First-principles data

## SiC in P63mc, Al on C's site at the stacking fault (4,1) on (0001), 4H polytype, Zhdanov numbers counted towards the Si face, charge -1, relative to its cubic site in the bulk on the polar fault's lower-energy side
r2SCAN (VASP) results
remark: not checked against measurements; uncertain by about 0.005 eV from the potential step across the fault
site energy at 0.3 Å from the fault center toward the anion face (cubic stacking): -0.044 eV
site energy ΔE in a cubic stacking environment, 2.2 Å from the centre of the planar defect towards the cation-terminated face: -0.138 eV
site energy at 2.8 Å from the fault center toward the anion face (cubic stacking): 0.025 eV
E_site at d = 4.7 Å from the fault center (cation-face side, hexagonal layer): -0.070 eV
relative defect energy ΔE at a hexagonal (h) site 10.4 Å from the fault mid-plane towards the anion-polar face: 0.079 eV

## the gas-phase dissociative electron attachment e⁻ + HfCp2(OH) → HfCp2⁻ + OH
B2GP-PLYP-D3(BJ)//ωB97X-D3(BJ) results
remark: not checked against measurements
thermochemical onset at 0 K: 5.37 eV

## an adatom of O on the Se face on free-standing monolayer MoSSe (Janus 2H)
r2SCAN+rVV10+SOC results
remark: such values missed their lab check
acceptor level (0/−) above E_v: 2.12 eV
acceptor level (0/−) below E_c: -0.52 eV
defect level ε(0/-1) with respect to the vacuum level: -3.70 eV

## Ge(001)-(2×1) with all other surface sites capped by H, reaction Ga(CH3)2* + H* → GaCH3* + CH4(g) (elimination from an adsorbed fragment; the group's CH3 leaves with the other site's H) at neighbouring atoms of two dimers in one row (Ge-Ga(CH3)2 and Ge-H), 2.56 nm² supercell
RPBE//r2SCAN+rVV10 results
remark: not checked against measurements
ΔE‡: 1.64 eV
reverse activation barrier measured from the adsorbed final state: 1.62 eV

## an isolated pair of neutral Xe and Re atoms, lowest electronic state found, relative to the separate atoms
scalar-relativistic Hartree-Fock results
remark: not checked against measurements
potential energy of interaction with the atoms 0.4 Å apart: 8630.5 eV
potential energy of interaction with the atoms 0.45 Å apart: 5988.0 eV
potential energy of interaction with the atoms 0.5 Å apart: 4303.0 eV
potential energy of interaction with the atoms 0.6 Å apart: 2389.4 eV
potential energy of interaction with the atoms 0.7 Å apart: 1384.6 eV
potential energy of interaction with the atoms 0.8 Å apart: 829.7 eV

## amorphous InGaZnO4, Zn atom (with a share of the trapped electrons; neighbours O at 2.03, 2.03 and 2.30 Å; nearest metal Ga at 2.55 Å; 5.51 Å from the defect) at interstitial H (charge -1; as a hydroxyl; nearest metals Zn at 2.5 Å, Zn at 2.5 Å, Ga at 2.7 Å, In at 2.9 Å and Ga at 3.0 Å)
DFT-r2SCAN results
remark: such values missed their lab check; a learned potential made the glass; it may ionize in a larger cell; metals trap two of the electrons, and in HSE06 such forms are almost never as stable as charge +1; the sign means little, as η is near 1
C_Q (e²qQ/h) of ⁶⁷Zn: -17.4 MHz
η (EFG): 0.98

## reaction CO(OH)2(g) → C(OH)2(g) + O(g), parent molecule: carbonic acid
r2SCAN-D4//ωB97X-D3(BJ) results
remark: not checked against measurements
BDE(0 K): 6.90 eV

## reaction Ti(N(CH3)2)2Cl* → Ti(N(CH3)2)Cl* + N(CH3)2* on Al-terminated γ-TiAl(110)
harmonic transition-state theory on optB88-vdW//rev-vdW-DF2 results
remark: the same calculation in rev-vdW-DF2 missed its lab check on barriers
log10 of the forward rate coefficient in s⁻¹ at 200 °C: 3.6
log10 of the forward rate coefficient in s⁻¹ at 300 °C: 5.1
log10 of the forward rate coefficient in s⁻¹ at 400 °C: 6.2
log10 of the site-normalized backward rate constant in s⁻¹ at unit coverages, 300 °C: 6.6

## gaseous 1,4-C6H4(NH2)2, name: 1,4-diaminobenzene
B2GP-PLYP-D3(BJ)//ωB97X-D3(BJ) results
vertical ionization potential: 7.13 eV
adiabatic ionization energy: 6.62 eV

## hydroxylated HfO2 (monoclinic) (-111), 2.3 terminal + 2.3 bridging OH/nm^2, reaction O-HfBr3* + H2O → O-HfBr2(OH)* + HBr (co-reactant's ligand exchange; following O-H* + HfBr4 → O-HfBr3* + HBr; the grafted Hf is bonded to two O and one OH of the surface), 1.31 nm² supercell
r2SCAN+rVV10 results
remark: other bonds change too
zero-point vibrational contribution to the activation energy out of the adsorbed precursor state: -0.05 eV
zero-point vibrational energy (ZPVE) correction to the TS energy, relative to the separated reactants: 0.05 eV
ZPE contribution to the overall reaction energy, with reactants and products both at infinite separation: -0.09 eV

## TiO2:B (α-PbO2 structure, 2 B_Ti and 1 V_O in the 8-f.u. cell), stress-free, lowest-energy arrangement identified
HSE06 on r2SCAN+rVV10 geometries results
remark: the same calculation in r2SCAN+rVV10 missed its lab check; the rutile cell is probably only metastable; the α-PbO2-type cell is probably only metastable; the α-PbO2-type cell is partly reconstructed; these methods wrongly put other TiO2 phases below rutile; the α-PbO2-type cell's phonons weren't tested
energy relative to rutile: -39.7 meV per formula unit

## Al2O3 (amorphous, 7.2 surface OH per nm²), Hf atom (bonded to 4 Cl, and to 3 O of the surface) of intact adsorbed HfCl4, adsorption density 0.90 nm⁻²
HSE06 ΔSCF on r2SCAN+rVV10 geometries results
remark: not checked against measurements; one small patch, and a learned potential made the glass; the surface is metastable, as it has a lower form; a bond of the surface opens; less sure for a transition metal in a compound
Hf 4f7/2 BE shift from Hf with 4 bonded Cl neighbors in HfCl4 vapor: -1.87 eV